First-principles data

## o-terbium manganite
r2SCAN+U results
gain of a spin spiral over the lowest collinear order: 0.0 meV per magnetic atom
share of a twist's cost that competing couplings take away: 35 %
angle from collinear of the spiral's nearest spins that turn: 0.00 °
twist of the spin spiral: 0 ° per nm

## orthorhombic MoCaO<sub>3</sub> (Pnma, #62)
r2SCAN+U results
gain of a spin spiral over the lowest collinear order: 0.0 meV per magnetic atom
share of a twist's cost that competing couplings take away: 5 %
angle from collinear of the spiral's nearest spins that turn: 0.00 °
twist of the spin spiral: 0 ° per nm

## CoPt3O6 (Cmmm)
DFT-r2SCAN results
gain of a spin spiral over the lowest collinear order: 0.0 meV per magnetic atom
share of a twist's cost that competing couplings take away: 35 %
angle from collinear of the spiral's nearest spins that turn: 0.00 °
twist of the spin spiral: 0 ° per nm

## Ti2Mn4Al3 (I4/mmm)
DFT-r2SCAN results
gain of a spin spiral over the lowest collinear order: 0.0 meV per magnetic atom
twist of the spin spiral: 0 ° per nm
angle from collinear of the spiral's nearest spins that turn: 0.00 °
share of a twist's cost that competing couplings take away: 0.00 %